Computed values

crystal, space group, method, remark, bulk modulus [GPa]
rhombohedral AgAlCo, R3m, EAM (force field), doubtful: it relaxed to a cell whose proportions differ from the given one's by over 8%, 126
trigonal AsIn6P5, P3m1, GFN1-xTB (tight binding), -, 65